{"compound": "Hf2V4Cu3C3", "space_group": "C2/c", "method": "r2SCAN meta-GGA", "states at the Fermi level [per eV per atom]": 0.68}
{"compound": "CaEu2Al2Ge4", "space_group": "C2/m", "method": "r2SCAN meta-GGA", "states at the Fermi level [per eV per atom]": 0.15}